First-principles data

Ag<sub>2</sub>O<sub>6</sub>RuTa (R-3, #148) / HSE06 hybrid DFT / largest atomic moment: 1.53 μB / magnetisation: 0.00 T / lead of parallel spins over the best other order: -92 meV per magnetic atom
Fe<sub>3</sub>(HPO<sub>4</sub>)<sub>2</sub>(OH)<sub>5</sub>·2H<sub>2</sub>O (P1, #1) / r2SCAN+U+rVV10 / largest atomic moment: 4.03 μB / magnetisation: 0.00 T / lead of parallel spins over the best other order: -64 meV per magnetic atom
LuSiZn (I-4m2, #119) / r2SCAN meta-GGA / net moment: 0.0 μB/atom
Be<sub>4</sub>O<sub>5</sub>Zn (P2<sub>1</sub>, #4) / r2SCAN meta-GGA / volume: 8 Å³/atom
LaSeBr (P21/c) / HSE06 hybrid DFT / calculated band gap: 3.2 eV
CoLaSi (P4/nmm, #129) / r2SCAN meta-GGA / largest atomic moment: 0.84 μB / magnetisation: 0.00 T / size of the spin polarisation at Fermi level: 0.0 % / lead of parallel spins over the best other order: -4 meV per magnetic atom
Be<sub>2</sub>CN<sub>3</sub>Rb (Pmma, #51) / HSE06 hybrid DFT / calculated band gap: 2.2 eV
Cr<sub>2</sub>MgO<sub>6</sub>V (R3, #146) / DFT (PBE) / density: 4.62 g/cm³ / cohesive energy: 5.59 eV/atom / states at Fermi level: 0.48 per eV per atom
Na2MgSi (P63/mmc) / r2SCAN meta-GGA / calculated least direct gap: 0.52 eV
AsMnRu (P-62m, #189) / PBEsol+DMFT at 600 K with a fixed double counting, paramagnetic / paramagnet's gap by DMFT: 0.0 eV / largest instantaneous local moment along one axis by DMFT: 3.72 μB / paramagnet's largest lasting local moment along one axis by DMFT: 3.6 μB
Br<sub>3</sub>RbSr (Pnma, #62) / DFT (PBE) / net moment: 0.0 μB/atom
CsLa<sub>2</sub>NaO<sub>4</sub> (Pmc2<sub>1</sub>, #26) / r2SCAN+rVV10 / energy of formation: -2.8 eV/atom